DFT results

According to rev-vdW-DF2, Bi_Mo in hexagonal MoTiTe₄ [P6̄m2] (sublattice concentration 1/4) (remark: doubtful) has a substitution energy E_sub of 2.8 eV. At the PBE level, orthorhombic ordered Zr₀.₅Ti₀.₅N [Amm2] shows a near-Fermi-level density of states (DOS, window half-width ≈ 0.4 eV) of 0.412 states/eV per atom. At the LDA level, rock salt CdO shows a near-Fermi-level density of states (DOS, window half-width ≈ 0.2 eV) of 0.039 states/eV per atom. According to LDA, a (110)-oriented slab of InScYN₃ (ca. 10 Å thick) has an electron affinity χ of 3.4 eV. At the PBEsol level, the (11-20) surface of Sc2Ni2SnTe [R3m] (4.3 Å film) shows an electron affinity χ of 3.6 eV. According to PBE+D3(BJ), Hf_Zr in orthorhombic MoZrS₄ [Pmmn] (sublattice concentration 1/4) has a substitution energy E_sub of 0.0 eV. At the PBE level, hexagonal Zn₃Sc(0001) [P6₃/mmc] (d_slab = 4.3 Å) (remark: doubtful: it includes the strain energy of another functional's geometry) shows a γ_surf of 1.1 J/m². According to PBE, marcasite-type RuAs₂(100) (d_slab = 5.4 Å) has a γ_surf of 1.9 J/m². According to PBE, monoclinic PbMgSSe [Cm] has a cell length a of 6.990 Å, a unit-cell edge length b of 4.035 Å, a cell parameter along the c axis of 7.156 Å, a density of 5.961 g cm⁻³, a mean nearest-neighbour (NN) spacing of 2.796 Å and an average distance from Pb to its 6 nearest neighbors of 3.033 Å. According to PBEsol, cubic TlAlTi₆N₂ [Fm3̄m] has a calculated bandgap of 0.0 eV. According to rev-vdW-DF2+U, orthorhombic ZnF₂ [Pbcn] has a calculated width of the largest electronic gap close to E_F of 4.513 eV and a calculated HOMO-LUMO gap of 4.513 eV. Experiment gives ZnF2 (P42/mnm) a band gap of 7.0 eV. At the PBEsol level, orthorhombic ordered PbTe₀.₅Se₀.₅(110) [Pmc2₁] (d_slab = 12.9 Å) shows an IP of 4.6 eV. According to PBE, the (010) surface of Cd2SnO4 [Pbam] (5.0 Å film) has a calculated bandgap of 0.9 eV. At the PBE level, tetragonal SnTiSr₂O₆(100) [I4/m] (d_slab = 5.7 Å) shows a mean nearest-neighbour (NN) spacing of 2.022 Å, a slab thickness d between the centres of the outermost atoms of 4.800 Å and a minimum distance between any two atoms of 1.758 Å. At the PBEsol level, tetragonal ordered Si₁.₅Ge₀.₅C [I4̄m2] shows a near-Fermi-level density of states (DOS, window half-width ≈ 0.2 eV) of 0.198 states/eV per atom. According to PBEsol, Taᵢ[0] in monoclinic Ta₃BaO₆ [Cm] (relative to the pure elements, supercell of 30 atoms) has an E_f of 3.8 eV. According to PBE, orthorhombic ordered PtGe₀.₅Si₀.₅ [Pmma] has a cell volume per atom of 16 Å^3/atom. According to PET-OMat-S (machine-learned potential), orthorhombic GaLaSb₂(110) [C222₁] (d_slab = 4.3 Å) has a γ_surf of 0.7 J/m². At the SevenNet-0 (machine-learned potential) level, orthorhombic Al₄BSb₅ [Imm2] shows a cell volume per atom of 27 Å^3/atom. According to BLYP, a neutral N vacancy (next to 3 Al and 1 Sc) in ScAlN2 [P3m1] (36-atom cell) has a net magnetic moment of the simulation cell (spin only) of 0.999 μB and a highest spin moment of any atom of 0.173 μB. According to r2SCAN+rVV10, a sheet of WMoS4 [Cm] (1 layer) has an IP of 6.0 eV. According to rSCAN, a 2D form of SnZnI₂Br₄ has an IP of 6.9 eV. At the PBEsol level, As substituting for Te (next to 1 Bi and 2 Sb) in BiSbTe3 [Cm] (16.7% As) shows a near-Fermi-level density of states (DOS, window half-width ≈ 0.4 eV) of 0.249 states/eV per atom. At the PBEsol level, trigonal FeCrTe₂(101̄0) [P3̄m1] (d_slab = 13.9 Å) shows a mean nearest-neighbour (NN) spacing of 2.576 Å, a slab thickness d between the centres of the outermost atoms of 12.68 Å and a minimum distance between any two atoms of 2.511 Å.